Computed values

compound; symmetry; case; theory; result
trigonal B2AsSb; P3m1; -; SevenNet-0 (machine-learned potential); average volume per atom 16 A^3/atom
antiperovskite Cr3GaN; -; (001)-plane biaxial strain: +2%; DFT-LDA; density of electronic states g(E) within roughly 0.2 eV on either side of the Fermi level 1.048 states/eV per atom